Computed values

Crystal, Symmetry, Case, Theory, Remark, Result, experiment
HfIn, Pnma, "(010) surface, 8.2 Å film", GGA-PBE, -, density of states within about 0.2 eV of the Fermi level 1.039 states/eV per atom, -
SnSi2O6, C2/c, "neutral silicon vacancy (V_Si), supercell size: 36 atoms", GGA-PBEsol, "doubtful: the moment doesn't fit the electron count, so bands are partly filled on this k-mesh", net spin moment of the cell 2.786 μB; largest spin moment on one atom 0.985 μB, -
Zn3HgS2Se2, P1, -, GGA-PBE, -, lattice constant a 4.041 Å; lattice constant b 6.984 Å; lattice constant c 7.034 Å; density 5.485 g/cm³; mean distance to the nearest neighbour 2.417 Å; mean distance from Zn to its 4 nearest neighbours 2.436 Å, -
NaMnP, P4/nmm, "(100) surface, 7.5 Å film", GGA-PBE, -, mean distance to the nearest neighbour 2.504 Å; distance between the film's outermost nuclei 6.148 Å; shortest distance between two atoms 2.249 Å, -
TaTiCN, R3m, "niobium dopant on a tantalum site (Nb_Ta), site fraction 1/7", GGA-PBEsol, -, density of states within about 0.4 eV of the Fermi level 0.325 states/eV per atom, -
Cu4RbS3, P4/mmm, "neutral copper self-interstitial (Cu_i), supercell size: 32 atoms", GGA-PBEsol, doubtful, density of states within about 0.4 eV of the Fermi level 0.337 states/eV per atom, -
Re3NbS4Te4, R3m, -, GGA-PBEsol, -, lattice constant a 7.023 Å; lattice constant c 18.25 Å, -
SrPdCdGa2, Cmme, "Au substituting for Cd, 1 in 6", GGA-PBEsol, -, density of states within about 0.4 eV of the Fermi level 0.514 states/eV per atom, -
GeSiP2, Cm, "(010) surface, 5.2 Å film", BLYP, doubtful: it includes the strain energy of another functional's geometry, surface energy 0.42 J/m2, -
Al4GaSb5, Imm2, "(010) face, 10.9 Å thin film", PBE0@PBE, -, ionization potential 5.43 eV, -
rock-salt ScN, Fm-3m, "(001) face, 11.2 Å thin film", GGA-PBE, -, ionization potential 3.61 eV, -
NbTaCN, R3m, "(11-20) face, 6.3 Å thin film", GGA-PBEsol, -, work function 3.95 eV, -
TeSe, C2, "(100) surface, 5.6 Å film", GGA-PBE, -, ionization potential 5.40 eV, -
chalcopyrite InCuSe2, -, -, GGA-PBE, -, lattice constant a 5.862 Å; lattice constant c 11.80 Å, "a = 5.78, c = 11.6 Å (chalcopyrite)"
Li3PS4, I-42m, "(100) face, 5.6 Å thin film", HSE06@PBE, -, electron affinity 2.64 eV, -
Fe3Co2Ni, Cmmm, "(100) surface, 7.8 Å film", EAM (force field), -, surface energy 1.69 J/m2, -
FeSi-type RuSi, -, "neutral hydrogen interstitial (H_i), supercell size: 32 atoms, chemical potential limit: Si-rich", r²SCAN, doubtful: it includes the strain energy of another functional's geometry, formation energy 0.99 eV, -
MnCl2, C2/m, -, rVV10, -, largest spin moment on one atom 4.340 μB, -
NiCoMoSi3, R3m, -, PET-OMat-S (machine-learned potential), -, elastic constant C44 76.55 GPa; Poisson's ratio (Hill average) 0.334; longitudinal speed of sound in a polycrystal 6.502 km/s; transverse speed of sound in a polycrystal 3.245 km/s; elastic Debye temperature 453.0 K, -
NaAgSe, P4/nmm, "neutral Ag vacancy, 24-atom cell, from the pure elements", LDA, doubtful: it includes the strain energy of another functional's geometry, formation energy 0.68 eV, -
OsSe2, Pa-3, "(001) surface, 11.9 Å film", r²SCAN, -, electron affinity 4.69 eV, -
Zn2PI, R3m, -, HSE06@PBE, -, computed band gap 1.78 eV, -
MgS, P3m1, "neutral magnesium vacancy (V_Mg) (site 6 of 8), supercell size: 64 atoms", r²SCAN, -, net spin moment of the cell 2 μB; largest spin moment on one atom 0.411 μB, -
GeBiSbTe4, R3m, "sheet, 2 layers", r2SCAN+rVV10, doubtful, electron affinity 4.27 eV, -
6R-CaSi2, R-3m, "As substituting for Si (site 1 of 2), 1 in 16", r²SCAN, doubtful: it includes the strain energy of another functional's geometry, substitution energy 0.17 eV, -
Sn4Cu, Ccce, "(110) face, 11.1 Å thin film", LDA, doubtful: it includes the strain energy of another functional's geometry, surface energy 0.63 J/m2, -
Ni4Pd4CoFe3, Pmm2, -, r²SCAN, -, density of states within about 0.4 eV of the Fermi level 0.594 states/eV per atom; spin polarisation near the Fermi level -56.31 %; largest spin moment on one atom 3.407 μB, -
trigonal K2GeF6, -, "(10-10) face, 9.7 Å thin film", RPBE, doubtful: it includes the strain energy of another functional's geometry, surface energy 0.20 J/m2, -
L12 FeNi3, Pm-3m, "(111) face, 6.1 Å thin film", GGA-PBE, -, work function 5.00 eV, -
PbSnSrBaO6, F-43m, -, MACE-MPA-0 (machine-learned potential), -, volume 15.2 Å³/atom, -
Pt3S2Se4, P3m1, "Cl substituting for S (site 1 of 2), 1 in 8", r2SCAN+D3(BJ), -, density of states within about 0.4 eV of the Fermi level 0.199 states/eV per atom, -
Si2CGe, R3m, "(11-20) face, 6.7 Å thin film", r²SCAN, "doubtful: the cells may differ in a second way, such as a distortion that only some of them made, so their differences needn't come from the stated change", surface energy 0.75 J/m2, -